With DFT (r2SCAN), we obtain for the Sn_Ga-Sc_Ga complex in wurtzite GaN (No. 186) (charge +1) a Bader charge of N (one atom 1.2 Å from the defect's centre) of -1.64 e, a Bader charge of N (one atom 2.2 Å from the defect's centre) of -1.67 e, a Bader charge of N (mean over 2 atoms 2.6 Å from the defect's centre) of -1.60 e, a Bader charge of Ga (mean over 2 atoms 2.8 Å from the defect's centre) of 1.62 e, a Bader charge of N (mean over 2 atoms 3.2 Å from the defect's centre) of -1.66 e and a Bader charge of N (one atom 3.5 Å from the defect's centre) of -1.60 e.